Calculated properties

compound; system; theory; remark; Fermi contact term for ⁶⁹Ga [MHz]; b(⁶⁹Ga) (axial hf term, A∥ = a + 2b) [MHz]
GaN (gallium(III) nitride); Be-for-Ga substitution complexed with a P-for-N substitution, charge 0, spin 1/2, about Cs symmetry, nucleus: Ga with 4 N at 1.97 to 1.98 Å, 3.14 Å from the atom with the most spin; r2SCAN on HSE06 geometries; "the isotropic part lacks core polarization; in a test radical the isotropic part was over 25% off the all-electron value"; -15.6; 1.08
beta-gallia; In-for-Ga substitution complexed with a missing Ga atom, charge -2, spin 1/2, on the Ga site with 4 O at a mean 1.84 Å and the Ga site with 6 O at a mean 2.00 Å, about Cs symmetry, nucleus: Ga with 4 O at 1.83 to 1.87 Å, 4.29 Å from the atom with the most spin; PBEsol on HSE06 geometries; the isotropic part lacks core polarization; -7.39; 0.46